Relaxed structures from a DFT study of C on Si's site near the interface of SiO2 on the polar faces of 4H-SiC

They can include metastable forms and reference structures, such as a clean host or a free molecule. Learned potentials proposed many of the starting structures, and made any amorphous part.

A periodic cell (C92H8O63Si119), relaxed in r2SCAN:
282
Lattice="11.0972 0 0 -0.4268 11.089 0 -0.8096 0.6209 25.9901" pbc="T T T"
C 4.049 4.625 0.491
C 4.925 1.625 0.636
C 3.158 7.621 0.614
C 10.841 0.108 0.75
C 7.951 1.034 0.732
C 0.962 5.295 0.722
C 6.145 6.855 0.69
C 8.262 9.024 0.686
C 1.877 2.376 0.757
C 10.005 3.043 0.774
C 7.025 3.884 0.771
C 9.174 6.062 0.811
C 0.174 8.284 0.799
C 5.297 9.81 0.776
C 2.308 10.555 0.754
Si 3.619 2.89 1.228
Si 2.746 5.846 1.161
Si 6.588 2.169 1.343
Si 5.728 5.122 1.284
Si 7.843 7.316 1.342
Si 4.868 8.079 1.324
Si 1.887 8.813 1.339
Si 7.025 10.315 1.268
Si 1.45 0.656 1.375
Si 0.597 3.572 1.378
Si 8.73 4.311 1.385
Si -0.233 6.58 1.432
Si 9.973 9.496 1.366
Si 4.027 11.036 1.357
Si 9.626 1.359 1.488
C 2.751 5.839 3.122
C 6.593 2.147 3.233
C 3.62 2.893 3.16
C 5.726 5.106 3.19
C 7.873 7.316 3.229
C 4.876 8.068 3.212
C 1.905 8.801 3.23
C 7.033 10.308 3.19
C 4.034 11.031 3.239
C 1.467 0.664 3.258
C 9.601 1.384 3.326
C 0.618 3.605 3.26
C 8.735 4.351 3.26
C -0.221 6.567 3.287
C 9.998 9.518 3.252
Si 5.31 3.383 3.843
Si 2.342 4.121 3.82
Si 4.45 6.337 3.823
Si 6.591 8.567 3.836
Si 6.171 0.426 3.862
Si 3.185 1.174 3.856
Si 0.21 1.891 3.92
Si 8.298 2.628 3.889
Si 10.445 4.839 3.891
Si 7.437 5.59 3.851
Si 1.498 7.068 3.85
Si 9.581 7.801 3.885
Si 3.608 9.303 3.865
Si 0.619 10.022 3.878
Si 8.726 10.747 3.897
C 5.321 3.379 5.748
C 2.352 4.122 5.737
C 7.448 5.594 5.747
C 4.463 6.342 5.732
C 1.502 7.071 5.75
C 6.597 8.564 5.739
C 6.177 0.416 5.759
C 3.193 1.171 5.764
C 0.208 1.893 5.797
C 8.303 2.629 5.773
C 10.449 4.846 5.772
C 9.591 7.805 5.77
C 3.617 9.303 5.764
C 0.63 10.027 5.776
C 8.73 10.753 5.781
Si 1.492 0.666 6.41
Si 9.586 1.393 6.392
Si 6.593 2.137 6.388
Si 3.623 2.891 6.396
Si 0.649 3.626 6.386
Si 8.734 4.359 6.378
Si 5.738 5.11 6.37
Si 2.773 5.842 6.388
Si -0.208 6.576 6.373
Si 7.872 7.326 6.367
Si 4.894 8.066 6.38
Si 1.918 8.797 6.395
Si 10.019 9.53 6.402
Si 7.022 10.277 6.403
Si 4.046 11.025 6.4
C 7.875 7.334 8.246
C 1.498 0.671 8.303
C 9.59 1.393 8.267
C 6.594 2.129 8.277
C 3.632 2.886 8.302
C 0.661 3.628 8.265
C 8.741 4.358 8.257
C 5.742 5.113 8.259
C 2.779 5.843 8.29
C -0.197 6.582 8.25
C 4.903 8.066 8.281
C 1.926 8.8 8.289
C 10.027 9.538 8.287
C 7.027 10.283 8.3
C 4.052 11.023 8.303
Si 9.177 6.114 8.833
Si 7.888 0.923 8.934
Si 1.929 2.403 8.94
Si 10.054 3.11 8.858
Si 7.005 3.859 8.862
Si 4.052 4.609 8.939
Si 1.073 5.348 8.916
Si 6.179 6.832 8.908
Si 3.207 7.567 8.933
Si 0.217 8.303 8.904
Si 8.313 9.049 8.911
Si 5.324 9.786 8.944
Si 2.353 10.526 8.936
Si -0.645 11.271 8.918
Si 4.9 1.652 8.967
C 10.07 3.103 10.717
C 6.998 3.851 10.72
C 9.181 6.12 10.681
C 1.936 2.415 10.849
C 1.08 5.346 10.823
C 6.186 6.832 10.812
C 3.218 7.571 10.845
C 0.221 8.299 10.791
C 8.32 9.05 10.806
C 2.358 10.529 10.833
C -0.64 11.284 10.809
C 7.896 0.931 10.852
C 4.904 1.649 10.913
C 4.063 4.611 10.854
C 5.332 9.786 10.86
Si 8.751 4.357 11.124
Si 1.502 0.683 11.434
Si 5.791 5.097 11.438
Si -0.232 6.562 11.391
Si 7.907 7.302 11.401
Si 1.92 8.803 11.438
Si 10.045 9.549 11.394
Si 9.611 1.438 11.466
Si 6.625 2.171 11.504
Si 3.628 2.905 11.542
Si 0.625 3.627 11.462
Si 2.79 5.846 11.481
Si 4.925 8.061 11.502
Si 7.048 10.283 11.457
Si 4.051 10.997 11.537
C 8.755 4.339 12.847
C 1.516 0.689 13.291
C 5.843 5.092 13.332
C -0.256 6.533 13.278
C 7.938 7.276 13.295
C 1.9 8.799 13.311
C 10.058 9.564 13.255
C 7.066 10.28 13.349
C 9.615 1.467 13.431
C 0.586 3.633 13.398
C 2.812 5.862 13.393
C 6.642 2.184 13.473
C 3.618 2.928 13.52
C 4.954 8.057 13.461
C 4.061 10.974 13.512
Si 7.674 5.449 13.834
Si 9.643 7.817 13.83
Si 8.396 2.894 13.938
Si 10.225 4.803 13.856
Si 1.435 7.072 13.902
Si 0.649 10.059 13.906
Si 8.79 10.79 13.915
Si 6.236 0.417 14.015
Si 3.189 1.158 14.033
Si 0.25 1.891 14.007
Si 4.58 6.305 13.998
Si 6.716 8.527 13.985
Si 5.378 3.442 14.072
Si 2.259 4.191 14.051
Si 3.561 9.179 14.103
C 8.775 4.445 15.17
H 1.218 7.133 15.335
O 9.634 7.942 15.461
O 8.859 10.536 15.542
O 4.793 6.208 15.643
O 7.103 8.594 15.613
O 0.687 10.243 15.551
O 6.383 0.47 15.694
O 2.967 1.045 15.67
O 0.432 1.699 15.651
O 5.534 3.719 15.707
O 1.949 4.438 15.655
O 3.241 8.768 15.685
Si 8.623 9.029 16.119
Si 1.495 0.596 16.245
H 8.784 4.467 16.256
Si 5.136 4.978 16.672
C 6.102 10.828 16.775
H 8.456 1.179 16.916
O 5.145 9.978 17.034
O 8.374 2.129 17.081
Si 2.28 5.077 17.105
O 2.179 6.686 17.123
Si 2.869 8.149 17.155
O 3.779 4.607 17.455
O 7.049 10.907 17.536
O 8.945 8.981 17.674
O 1.557 0.474 17.855
O 6.066 5.412 17.93
O 4.218 7.943 18.042
O 1.906 9.115 18.023
O 5.935 2.439 18.315
O 1.392 4.47 18.305
Si 5.366 9.003 18.408
Si 7.594 2.448 18.457
O 8.875 6.552 18.677
O 6.727 8.204 18.71
O 8.177 3.925 18.767
Si 8.347 8.076 18.857
Si 1.423 10.363 18.933
O 3.145 2.708 19.222
Si 4.769 2.66 19.462
Si 1.895 3.668 19.631
Si 8.546 5.247 19.594
Si 5.762 5.467 19.577
O 7.987 1.472 19.702
O 5.032 9.945 19.651
O 0.041 10.07 19.71
H 4.82 6.513 19.946
O 5.185 4.057 20.145
O 2.566 10.705 20.06
O 0.551 2.929 20.19
O 8.904 8.676 20.24
O 4.931 1.381 20.421
O 7.179 5.695 20.358
O 9.803 4.895 20.541
Si 4.11 10.915 20.55
O 2.376 4.675 20.839
Si 9.996 9.732 20.805
Si 8.569 1.22 21.185
Si -0.547 3.608 21.204
O 9.171 11.052 21.24
O 9.434 2.528 21.616
O 1.026 6.728 21.75
Si 1.602 5.257 22.146
O -0.356 9.024 22.063
O 4.575 10.616 22.08
O 7.309 0.986 22.195
O 0.348 4.233 22.432
Si 0.148 7.658 22.746
Si 5.595 11.498 23.013
O 9.943 6.786 23.198
O 2.493 5.473 23.489
O 5.136 1.494 23.792
O 1.111 7.961 24.023
O 8.814 4.457 24.097
O 4.125 3.688 24.215
O 6.14 10.627 24.249
O 9.743 2.025 24.289
O 5.049 5.989 24.291
O 3.917 8.184 24.256
O 6.663 8.23 24.275
O 2.391 10.136 24.33
O 8.69 10.371 24.321
O -0.017 11.223 24.326
O 2.574 1.607 24.377
Si 9.577 5.87 24.47
Si 3.656 5.16 24.584
Si 4.051 2.191 24.738
Si 5.299 7.506 24.811
Si 2.424 8.573 24.752
Si 7.296 9.664 24.817
Si 1.481 11.323 24.902
Si 9.615 11.622 24.871
Si 8.782 3.113 25.034
O 7.425 2.133 25.318
O -0.101 5.665 25.279
O 8.542 6.762 25.354
H 0.987 3.008 25.653
H 6.246 4.491 25.667
H -0.651 8.856 25.694
H 4.459 10.447 25.673

A periodic cell (C92H8O63Si119, charge +1, net moment 1 μB), relaxed in r2SCAN:
282
Lattice="11.0972 0 0 -0.4268 11.089 0 -0.8096 0.6209 25.9901" pbc="T T T"
C 4.056 4.636 0.496
C 4.932 1.635 0.647
C 3.165 7.629 0.613
C 7.957 1.045 0.733
C 0.966 5.302 0.718
C 6.154 6.866 0.693
C 8.27 9.037 0.686
C 2.315 10.566 0.748
C 10.847 0.121 0.751
C 1.883 2.388 0.755
C 10.009 3.054 0.778
C 7.029 3.894 0.773
C 9.184 6.072 0.799
C 0.181 8.296 0.794
C 5.301 9.821 0.774
Si 3.623 2.902 1.229
Si 2.751 5.859 1.163
Si 6.59 2.181 1.348
Si 5.732 5.135 1.288
Si 7.848 7.332 1.341
Si 4.872 8.091 1.323
Si 1.894 8.826 1.334
Si 7.028 10.328 1.267
Si 1.455 0.667 1.372
Si 0.599 3.582 1.381
Si 8.733 4.323 1.383
Si -0.228 6.596 1.43
Si 9.977 9.509 1.366
Si 4.029 11.047 1.358
Si 9.629 1.371 1.492
C 2.748 5.851 3.122
C 6.593 2.159 3.236
C 3.618 2.905 3.161
C 5.725 5.119 3.192
C 7.874 7.327 3.227
C 4.875 8.08 3.212
C 1.903 8.813 3.227
C 7.032 10.319 3.189
C 4.032 11.043 3.24
C 1.466 0.676 3.257
C 9.6 1.396 3.329
C 0.616 3.616 3.261
C 8.733 4.365 3.259
C -0.223 6.58 3.284
C 9.997 9.53 3.252
Si 5.306 3.396 3.843
Si 2.338 4.134 3.82
Si 4.445 6.351 3.822
Si 6.587 8.58 3.835
Si 6.167 0.438 3.862
Si 3.181 1.187 3.856
Si 0.208 1.904 3.922
Si 8.296 2.642 3.891
Si 10.442 4.853 3.891
Si 7.435 5.604 3.852
Si 1.495 7.083 3.85
Si 9.578 7.816 3.886
Si 3.603 9.316 3.865
Si 0.616 10.036 3.879
Si 8.723 10.76 3.898
C 5.311 3.392 5.747
C 2.342 4.137 5.736
C 7.44 5.609 5.748
C 4.452 6.355 5.73
C 1.492 7.086 5.749
C 6.588 8.577 5.738
C 6.168 0.428 5.758
C 3.182 1.183 5.763
C 0.199 1.908 5.799
C 8.296 2.644 5.774
C 10.441 4.862 5.772
C 9.583 7.82 5.772
C 3.605 9.316 5.763
C 0.619 10.041 5.777
C 8.722 10.766 5.783
Si 1.481 0.679 6.411
Si 9.578 1.407 6.394
Si 6.585 2.149 6.385
Si 3.612 2.904 6.392
Si 0.638 3.64 6.387
Si 8.727 4.374 6.379
Si 5.729 5.123 6.366
Si 2.761 5.856 6.387
Si -0.217 6.591 6.378
Si 7.864 7.341 6.369
Si 4.883 8.079 6.377
Si 1.906 8.811 6.397
Si 10.009 9.544 6.407
Si 7.014 10.289 6.403
Si 4.035 11.037 6.398
C 7.861 7.353 8.248
C 1.479 0.686 8.305
C 9.575 1.408 8.27
C 6.58 2.143 8.272
C 3.612 2.901 8.295
C 0.642 3.645 8.268
C 8.729 4.375 8.259
C 5.725 5.129 8.252
C 2.757 5.859 8.287
C -0.214 6.601 8.257
C 4.884 8.083 8.276
C 1.905 8.816 8.292
C 10.008 9.553 8.296
C 7.012 10.297 8.299
C 4.034 11.037 8.299
Si 6.991 3.876 8.85
Si 9.161 6.134 8.84
Si 7.873 0.934 8.932
Si 1.909 2.418 8.937
Si 10.038 3.123 8.864
Si 4.032 4.626 8.928
Si 1.051 5.364 8.923
Si 6.163 6.85 8.899
Si 3.187 7.583 8.929
Si 0.197 8.32 8.918
Si 8.293 9.067 8.923
Si 5.308 9.803 8.939
Si 2.334 10.541 8.936
Si -0.664 11.283 8.925
Si 4.882 1.667 8.953
C 10.048 3.114 10.729
C 6.983 3.87 10.704
C 9.159 6.144 10.69
C 7.876 0.944 10.85
C 1.906 2.429 10.846
C 4.035 4.63 10.837
C 1.048 5.364 10.835
C 6.164 6.853 10.797
C 3.19 7.588 10.837
C 0.192 8.319 10.812
C 8.289 9.073 10.827
C 2.332 10.546 10.834
C -0.668 11.295 10.82
C 4.881 1.669 10.891
C 5.308 9.807 10.852
Si 8.73 4.379 11.119
Si 1.472 0.698 11.435
Si 5.768 5.118 11.402
Si -0.261 6.585 11.419
Si 7.877 7.323 11.409
Si 1.897 8.82 11.446
Si 10.011 9.566 11.425
Si 9.586 1.446 11.477
Si 6.605 2.188 11.468
Si 3.599 2.922 11.515
Si 0.601 3.643 11.475
Si 2.76 5.864 11.473
Si 4.897 8.08 11.481
Si 7.012 10.308 11.479
Si 4.027 11.02 11.518
C 8.74 4.365 12.844
C 1.477 0.699 13.294
C 5.814 5.11 13.283
C -0.29 6.561 13.321
C 7.896 7.298 13.304
C 1.882 8.818 13.324
C 10.014 9.583 13.297
C 6.622 2.214 13.416
C 0.563 3.646 13.431
C 2.779 5.878 13.381
C 4.916 8.075 13.419
C 7.007 10.317 13.396
C 9.581 1.472 13.463
C 3.585 2.941 13.477
C 4.032 11.007 13.478
Si 7.636 5.468 13.819
Si 8.365 2.912 13.906
Si 10.197 4.822 13.874
Si 4.548 6.323 13.94
Si 1.416 7.093 13.924
Si 9.588 7.841 13.883
Si 0.619 10.064 13.915
Si 6.173 0.491 14.009
Si 3.155 1.176 14
Si 0.222 1.895 14.021
Si 5.341 3.454 13.974
Si 6.649 8.543 13.995
Si 8.732 10.795 13.982
Si 2.249 4.209 14.057
Si 3.559 9.219 14.081
C 8.719 4.44 15.17
H 1.249 7.158 15.37
O 9.507 7.969 15.509
O 2.939 1.075 15.633
O 5.517 3.664 15.61
O 4.789 6.193 15.57
O 6.957 8.566 15.626
O 0.68 10.227 15.56
O 8.716 10.524 15.61
O 6.014 0.683 15.721
O 0.405 1.666 15.687
O 2.021 4.443 15.679
O 3.359 8.895 15.691
Si 8.446 9.015 16.187
Si 1.52 0.56 16.256
H 8.703 4.488 16.254
Si 5.197 4.96 16.544
C 6.117 1.323 16.824
H 10.245 1.608 16.961
Si 2.403 5.094 17.119
O 2.373 6.705 17.109
Si 3.088 8.173 17.143
O 7.253 1.803 17.172
O 3.908 4.59 17.442
O 5.039 1.565 17.479
O 6.311 5.283 17.663
O 8.727 8.886 17.745
O 9.785 1.332 17.77
O 4.518 7.963 17.849
O 6.114 10.152 17.874
O 1.218 11.498 17.854
O 2.105 9.081 18.053
Si 8.482 2.058 18.312
O 1.533 4.467 18.331
O 8.679 3.661 18.398
O 9.012 6.362 18.61
Si 5.607 8.858 18.659
Si 8.4 7.843 18.931
Si 1.484 10.285 18.935
Si 4.7 2.166 19.041
O 6.79 7.809 19.096
O 3.148 2.545 19.206
O 5.656 3.392 19.341
Si 5.98 4.99 19.264
Si 8.78 4.959 19.39
Si 1.98 3.591 19.633
O 0.067 9.963 19.63
O 8.061 1.379 19.699
H 4.901 5.791 19.822
O 5.12 0.941 19.954
O 4.865 9.341 20.027
O 7.345 5.126 20.125
O 2.537 10.626 20.138
O 0.669 2.801 20.173
O 9.107 8.409 20.26
O 9.939 4.691 20.466
Si 4.113 10.648 20.565
Si 10.082 9.587 20.772
O 2.483 4.558 20.862
Si 8.637 1.075 21.19
Si -0.428 3.443 21.204
O 9.161 10.853 21.201
O 9.571 2.341 21.606
O 1.06 6.619 21.726
O -0.213 8.979 22.047
Si 1.664 5.166 22.141
O 4.51 10.742 22.131
O 7.342 0.932 22.166
O 0.434 4.11 22.427
Si 0.222 7.587 22.724
Si 5.617 11.522 23.027
O 9.986 6.758 23.179
O 2.52 5.437 23.491
O 5.224 1.552 23.828
O 1.175 7.88 24.008
O 8.818 4.464 24.097
O 4.161 3.697 24.237
O 6.15 10.623 24.247
O 9.748 2.041 24.293
O 5.063 6.001 24.298
O 3.947 8.209 24.261
O 6.691 8.231 24.283
O 2.367 10.117 24.319
O 8.704 10.386 24.321
O -0.005 11.259 24.321
O 2.628 1.593 24.364
Si 9.592 5.872 24.461
Si 3.678 5.164 24.596
Si 4.088 2.199 24.749
Si 2.442 8.562 24.747
Si 5.319 7.518 24.812
Si 7.313 9.672 24.816
Si 1.495 11.329 24.892
Si 9.626 11.639 24.872
Si 8.789 3.124 25.038
O 7.44 2.137 25.327
O -0.094 5.666 25.284
O 8.567 6.776 25.348
H 0.991 3.022 25.65
H 6.249 4.499 25.668
H -0.649 8.868 25.688
H 4.462 10.455 25.671

A periodic cell (C92H8O63Si119, charge +3, net moment 1 μB), relaxed in r2SCAN:
282
Lattice="11.0972 0 0 -0.4268 11.089 0 -0.8096 0.6209 25.9901" pbc="T T T"
C 4.053 4.636 0.491
C 4.93 1.636 0.641
C 3.169 7.632 0.605
C 10.849 0.122 0.743
C 7.96 1.046 0.719
C 1.883 2.39 0.749
C 0.958 5.294 0.699
C 6.16 6.865 0.687
C 8.274 9.039 0.679
C 2.316 10.57 0.74
C 10.007 3.051 0.767
C 7.025 3.892 0.766
C 9.193 6.062 0.776
C 0.186 8.298 0.785
C 5.302 9.823 0.766
Si 3.621 2.906 1.226
Si 2.754 5.87 1.16
Si 6.584 2.181 1.343
Si 5.729 5.138 1.285
Si 7.845 7.346 1.341
Si 4.873 8.096 1.319
Si 1.899 8.834 1.33
Si 7.025 10.332 1.261
Si 1.455 0.669 1.367
Si 0.592 3.577 1.379
Si 8.73 4.317 1.378
Si -0.225 6.614 1.434
Si 9.977 9.517 1.363
Si 4.027 11.051 1.353
Si 9.629 1.37 1.488
C 2.746 5.851 3.117
C 6.595 2.157 3.23
C 3.618 2.905 3.158
C 5.725 5.119 3.188
C 7.879 7.326 3.221
C 4.877 8.08 3.207
C 1.905 8.815 3.222
C 10 9.531 3.248
C 7.034 10.319 3.184
C 4.034 11.042 3.235
C 1.467 0.677 3.252
C 9.601 1.396 3.325
C 0.616 3.617 3.256
C 8.734 4.366 3.252
C -0.223 6.58 3.278
Si 5.305 3.397 3.841
Si 2.338 4.136 3.818
Si 4.445 6.353 3.821
Si 6.586 8.584 3.834
Si 6.166 0.439 3.862
Si 3.181 1.188 3.855
Si 0.208 1.904 3.92
Si 8.295 2.643 3.889
Si 10.44 4.854 3.889
Si 7.433 5.604 3.851
Si 1.498 7.089 3.851
Si 9.578 7.822 3.889
Si 3.604 9.319 3.864
Si 0.617 10.04 3.878
Si 8.723 10.763 3.897
C 5.313 3.391 5.743
C 2.343 4.137 5.733
C 7.442 5.609 5.745
C 4.452 6.355 5.727
C 1.493 7.087 5.747
C 6.59 8.577 5.734
C 6.17 0.427 5.756
C 3.184 1.183 5.761
C 0.201 1.908 5.797
C 8.297 2.644 5.771
C 10.443 4.862 5.769
C 9.585 7.82 5.77
C 3.607 9.315 5.761
C 0.621 10.041 5.776
C 8.724 10.766 5.781
Si 1.484 0.678 6.412
Si 9.581 1.407 6.395
Si 6.588 2.147 6.386
Si 3.614 2.902 6.392
Si 0.641 3.639 6.388
Si 8.729 4.373 6.379
Si 5.731 5.121 6.366
Si 2.763 5.854 6.387
Si -0.214 6.59 6.379
Si 7.866 7.339 6.37
Si 4.885 8.078 6.378
Si 1.909 8.81 6.399
Si 10.013 9.543 6.409
Si 7.017 10.288 6.404
Si 4.038 11.036 6.399
C 7.861 7.354 8.248
C 1.48 0.686 8.305
C 9.576 1.408 8.27
C 6.58 2.143 8.271
C 3.613 2.902 8.294
C 0.643 3.646 8.268
C 8.73 4.377 8.258
C 5.725 5.131 8.251
C 2.758 5.86 8.286
C -0.213 6.601 8.257
C 4.886 8.084 8.276
C 1.907 8.817 8.292
C 10.009 9.554 8.296
C 7.012 10.298 8.299
C 4.035 11.038 8.299
Si 9.164 6.133 8.843
Si 7.876 0.933 8.936
Si 1.911 2.416 8.941
Si 10.04 3.122 8.869
Si 6.993 3.874 8.852
Si 4.035 4.624 8.931
Si 1.054 5.363 8.927
Si 6.166 6.849 8.904
Si 3.19 7.582 8.934
Si 0.201 8.318 8.922
Si 8.296 9.065 8.928
Si 5.31 9.801 8.944
Si 2.337 10.539 8.94
Si -0.661 11.282 8.929
Si 4.884 1.665 8.958
C 10.049 3.114 10.731
C 6.982 3.872 10.704
C 9.158 6.147 10.692
C 1.906 2.43 10.846
C 4.036 4.63 10.837
C 1.048 5.364 10.836
C 6.164 6.854 10.799
C 3.191 7.588 10.839
C 0.193 8.32 10.814
C 8.29 9.074 10.83
C 2.333 10.547 10.835
C -0.668 11.296 10.822
C 7.877 0.945 10.851
C 4.881 1.669 10.891
C 5.309 9.807 10.855
Si 8.726 4.384 11.124
Si 1.47 0.701 11.441
Si 5.765 5.121 11.409
Si -0.263 6.588 11.425
Si 7.874 7.328 11.419
Si 10.01 9.569 11.433
Si 9.584 1.449 11.486
Si 6.603 2.192 11.474
Si 3.598 2.925 11.521
Si 0.599 3.646 11.483
Si 2.759 5.867 11.48
Si 4.896 8.083 11.49
Si 1.897 8.823 11.453
Si 7.011 10.312 11.486
Si 4.026 11.022 11.526
C 8.743 4.364 12.847
C 1.478 0.699 13.297
C 5.816 5.111 13.287
C -0.29 6.56 13.324
C 7.894 7.3 13.317
C 1.884 8.818 13.328
C 10.015 9.581 13.302
C 6.622 2.217 13.416
C 0.564 3.645 13.431
C 2.78 5.877 13.386
C 4.917 8.075 13.426
C 7.008 10.32 13.401
C 9.582 1.472 13.465
C 3.586 2.941 13.477
C 4.033 11.006 13.483
Si 7.635 5.467 13.829
Si 8.364 2.913 13.912
Si 10.197 4.822 13.881
Si 4.548 6.323 13.949
Si 1.415 7.093 13.93
Si 9.59 7.84 13.89
Si 0.62 10.065 13.922
Si 6.173 0.497 14.01
Si 3.155 1.178 14.006
Si 0.223 1.896 14.028
Si 5.34 3.457 13.979
Si 6.645 8.55 14.008
Si 8.734 10.798 13.987
Si 2.248 4.207 14.062
Si 3.558 9.217 14.09
C 8.718 4.441 15.175
H 1.242 7.161 15.373
O 9.51 7.961 15.519
O 2.942 1.073 15.637
O 5.515 3.665 15.613
O 4.79 6.193 15.578
O 6.948 8.592 15.648
O 0.684 10.226 15.565
O 8.724 10.524 15.615
O 6.029 0.693 15.725
O 0.409 1.667 15.69
O 2.018 4.428 15.681
O 3.365 8.88 15.702
Si 8.46 9.016 16.187
Si 1.522 0.561 16.261
H 8.702 4.489 16.259
Si 5.192 4.957 16.554
C 6.12 1.37 16.809
H 10.257 1.619 16.964
Si 2.389 5.073 17.126
O 2.339 6.686 17.107
Si 3.052 8.147 17.138
O 7.259 1.821 17.172
O 3.901 4.588 17.449
O 5.042 1.597 17.463
O 6.308 5.275 17.671
O 9.786 1.329 17.762
O 8.683 8.903 17.755
O 4.485 7.897 17.859
O 6.028 10.092 17.888
O 1.223 11.495 17.858
O 2.104 9.072 18.06
Si 8.498 2.072 18.314
O 1.522 4.444 18.334
O 8.698 3.671 18.397
O 9.03 6.369 18.607
Si 5.561 8.731 18.703
Si 8.412 7.837 18.938
Si 1.474 10.278 18.935
Si 4.699 2.175 19.038
O 6.792 7.768 19.101
O 3.149 2.539 19.219
Si 5.994 4.98 19.276
O 5.666 3.385 19.359
Si 8.8 4.965 19.392
Si 1.975 3.581 19.643
O 0.056 9.958 19.623
O 8.06 1.375 19.688
H 4.915 5.782 19.838
O 5.127 0.916 19.906
O 4.884 9.356 20.02
O 7.364 5.128 20.125
O 2.532 10.608 20.14
O 0.67 2.788 20.192
O 9.088 8.423 20.268
O 9.96 4.702 20.465
Si 4.099 10.66 20.564
Si 10.076 9.597 20.775
O 2.48 4.558 20.863
Si 8.634 1.086 21.186
Si -0.427 3.447 21.212
O 9.161 10.866 21.203
O 9.555 2.359 21.604
O 1.063 6.625 21.722
O -0.216 8.987 22.045
Si 1.662 5.17 22.139
O 4.507 10.751 22.12
O 7.336 0.938 22.159
O 0.43 4.118 22.437
Si 0.224 7.595 22.714
Si 5.617 11.525 23.021
O 9.984 6.764 23.167
O 2.516 5.444 23.493
O 5.224 1.545 23.832
O 1.173 7.887 24.005
O 8.812 4.465 24.092
O 4.166 3.7 24.234
O 6.148 10.612 24.233
O 9.745 2.037 24.284
O 5.068 5.999 24.296
O 3.954 8.211 24.255
O 6.705 8.22 24.284
O 2.378 10.122 24.314
O 8.707 10.382 24.315
O -0.003 11.254 24.314
O 2.623 1.601 24.359
Si 9.587 5.871 24.434
Si 3.679 5.165 24.584
Si 4.085 2.201 24.74
Si 2.446 8.566 24.732
Si 5.324 7.517 24.801
Si 7.315 9.671 24.802
Si 1.498 11.332 24.879
Si 9.629 11.635 24.858
Si 8.787 3.12 25.026
O 7.437 2.132 25.322
O -0.105 5.698 25.285
O 8.578 6.778 25.35
H 0.991 3.025 25.643
H 6.245 4.496 25.661
H -0.643 8.868 25.68
H 4.464 10.455 25.663
